DFT results

monoclinic HfO2(-111) hydroxylated to 2.3 bridged and 2.3 terminal OH groups/nm², surface Hf atom (bonded to 6 O and H; 1.7 Å below the adsorbate-free surface's top heavy atom) beside intact adsorbed Hf(NEt2)4, adsorbed at an areal density of 0.57/nm² by r2SCAN on r2SCAN+rVV10 geometries (remark: at best metastable, as a reacted form is lower) => ground-state QTAIM charge of Hf 2.63 e